DFT results

With the study of a defect (r²SCAN, against HSE06's band edges), we obtain for hydrogen in an interstitial position (H_i) in monoclinic Cu2SiSe3 (Cc) a defect formation energy at mid-gap under the most favorable growth conditions of 1.43 eV.

Calculations on Ga7TcSi7O24(PO4) (P1) with r2SCAN yield a cell volume per atom of 11.2 Å³/atom.